B₂NAs (P4̄m2, no. 115), uniaxial strain ∥ [110]: +1.5% / PBE / E(ε) − E(0) 2.239 meV atom⁻¹ / applied uniaxial stress (σ > 0 for tension) 5.003 GPa
cubic boron arsenide (F4̄3m, no. 216), +2.25% equibiaxial strain in (001), other strain components zero / PET-OMAD-S (machine-learned potential) / E(ε) − E(0) 13.17 meV atom⁻¹ / average in-plane normal stress (+ tensile, − compressive) 6.562 GPa
Zn2SeTe (P-4m2), -3.6% biaxial strain in the (001) plane, other dimensions held / MACE-MPA-0 (machine-learned potential) / E(ε) − E(0) 25.48 meV atom⁻¹ / average in-plane normal stress (+ tensile, − compressive) -4.586 GPa
Mg3Sb2 (P-3m1), -1% uniaxial strain along [11-20] / r²SCAN / E(ε) − E(0) 0.450 meV atom⁻¹ / applied uniaxial stress (σ > 0 for tension) -0.559 GPa
ordered Sc₀.₅In₀.₅N (P4/mmm, no. 123), -2% (001) biaxial strain / r²SCAN / E(ε) − E(0) 12.46 meV atom⁻¹ / average in-plane normal stress (+ tensile, − compressive) -8.382 GPa
γ-TiAl (P4/mmm), +3% biaxial strain in the (001) plane, other dimensions held / PET-OMAD-S (machine-learned potential) / E(ε) − E(0) 19.48 meV atom⁻¹ / average in-plane normal stress (+ tensile, − compressive) 6.242 GPa
cubic zinc sulphide, +2.4% equibiaxial strain in (001), other strain components zero / Stillinger-Weber (force field) / E(ε) − E(0) 10.71 meV atom⁻¹ / average in-plane normal stress (+ tensile, − compressive) 3.474 GPa
aluminum nitride, -1.5% (0001) biaxial strain / PET-MAD-S 1.6+D3(BJ) (machine-learned potential) / E(ε) − E(0) 6.832 meV atom⁻¹ / average in-plane normal stress (+ tensile, − compressive) -7.303 GPa